Simulation summary

compound & system & theory & remark & result \\
\hline
amorphous InGaZnO$_4$ (a-InGaZnO$_4$) & O atom (bonded to 2 In and 1 Ga; to 2 In, 1 Ga and 1 Zn without the defect; 2.03 Å from the defect) at an O vacancy (charge +2; the missing O was bonded to 3 In and 1 Ga; nearest metals Ga at 2.2 Å, In at 2.2 Å, In at 2.3 Å, In at 2.6 Å and Ga at 3.4 Å) & LAK on r2SCAN geometries & such values missed their lab check; a learned potential made the glass & C_Q(¹⁷O) 5.89 MHz \\
CH$_3$C(O)CHCCH$_2$/NiSi$_2$(111) (Si-terminated) & - & rev-vdW-DF2 & this method missed its lab check & adsorbate binding energy (negative = attractive) -2.82 eV; formation energy taking CH$_4$(g), H$_2$O(g) and H$_2$(g) as reference states 4.46 eV \\